First-principles data

When In2AsSb (P3m1) is calculated with optB88-vdW, the volume per atom is 33.5 Å3/atom.
We ran PET-MAD-S 1.6 (machine-learned potential) on monoclinic TiMoS4 (Cm, no. 8) (remark: doubtful: it includes the strain energy of another functional's geometry) and found that its formation energy is -1.14 eV/atom.
When Ge5Si (I-4m2) is calculated with r²SCAN, the cell length a is 3.982 angstrom, the c-axis lattice parameter is 16.89 angstrom, the ρ is 4.851 g/cc and the avg. NN distance rNN is 2.431 angstrom.
We ran GGA-PBEsol on an ultrathin sheet of TaRhS4 and found that its electron affinity is 5.46 eV.
We ran HSE on rhombohedral ordered Sb2Se0.5Te2.5 (R-3m, no. 166) (-2.25% biaxial strain in the (001) plane) and found that its computed energy gap is 0.00 eV.
We ran MACE-MPA-0 (machine-learned potential) on AlYO3 (P3m1) (remark: doubtful: it relaxed to a cell whose proportions differ from the given one's by over 8%) and found that its lowest optical-branch frequency at the BZ center (negative for an imaginary mode) is 125.9 cm^-1.
When tetragonal InHF2 (P4/mmm, no. 123) (-1.5% biaxial strain in the (001) plane) is calculated with GGA-PBE, the volume per atom is 16.3 Å3/atom.
When orthorhombic ZrS2 (Pca21, no. 29) is calculated with HSE06@PBE, the computed lowest direct bandgap is 2.220 eV.